First-principles data

Compound	Case	Theory	Remark	Result
rearranged form of amorphous Si3N4 with F and NH	one impact of a neutral 25 eV Br atom, incident along the normal, aimed at a point 0.1 Å from the highest Si atom, on a line that passes 0.69 Å from F 0.6 Å above the top and 0.10 Å from Si 0.8 Å below the top, slab at 0 K, depths below the host's highest atom, negative above it	r²SCAN molecular dynamics	one trajectory, not a mean; a learned potential made the glass	ΔE_pot(t = 1.2 fs) -0.07 eV; ΔE_pot(t = 9.3 fs) -0.07 eV; ΔE_pot(t = 17.4 fs) 0.41 eV; ΔE_pot(t = 25.5 fs) 3.60 eV; ΔE_pot(t = 29.2 fs) 4.96 eV; ΔE_pot(t = 35.3 fs) 3.85 eV
pristine Ge(100) in the p(2×2) buckled-dimer reconstruction after an uptake of 4.7 F atoms nm⁻²	recoil ejection of GeF from the surface, kick along the outward normal to the group GeF as a whole, which has 3 Ge-Ge bonds to the surface and whose Ge lies 1.64 Å below the highest atom, 1.28 nm² cell at 0 K, one trajectory after a recoil of 6.046 eV	r²SCAN molecular dynamics	-	ΔE_pot(t = 165.71 fs) 4.53 eV; ΔE_pot(t = 208.21 fs) 4.71 eV
Br-modified hydroxylated m-HfO2(-111) (2.3 terminal + 2.3 bridging OH/nm², 0.8 OH/nm² replaced by Br)	recoil ejection of Hf from the surface, kick along the outward normal to the Hf atom, which has 6 Hf-O and 1 Hf-Br bonds to the surface and lies 2.12 Å below the highest atom, 1.31 nm² cell at 0 K, one trajectory after a recoil of 22.12 eV	r²SCAN molecular dynamics	-	ΔE_pot(t = 11.8 fs) 2.02 eV; ΔE_pot(t = 22.3 fs) 4.48 eV; ΔE_pot(t = 34.3 fs) 7.00 eV; ΔE_pot(t = 49.3 fs) 10.09 eV; ΔE_pot(t = 67.3 fs) 12.86 eV; ΔE_pot(t = 94.3 fs) 14.07 eV
S/Cu(111) at a coverage of 1.5 atoms/nm²	recoil ejection of CuS from the surface, kick along the outward normal to the group CuS as a whole with ligands that it shared with its neighbours, which has 9 Cu-Cu and 2 S-Cu bonds to the surface and whose Cu lies 1.60 Å below the highest atom, 0.66 nm² cell at 0 K, one trajectory after a recoil of 9.019 eV	r²SCAN molecular dynamics	-	ΔE_pot(t = 118.97 fs) 5.91 eV; ΔE_pot(t = 146.37 fs) 5.98 eV; ΔE_pot(t = 176.28 fs) 6.42 eV
Si(100)-(2×1), with one NH2 and one H on each dimer, and every NH2 on the same side of the row	recoil ejection of Si from the surface, kick along the outward normal to the Si atom, which has 4 Si-Si bonds to the surface and lies 3.49 Å below the highest atom, 1.18 nm² cell at 0 K, one trajectory after a recoil of 13.48 eV	r²SCAN molecular dynamics	-	ΔE_pot(t = 56.91 fs) 8.35 eV; ΔE_pot(t = 67.41 fs) 8.95 eV; ΔE_pot(t = 80.35 fs) 9.62 eV; ΔE_pot(t = 95.35 fs) 10.03 eV; ΔE_pot(t = 109.57 fs) 10.24 eV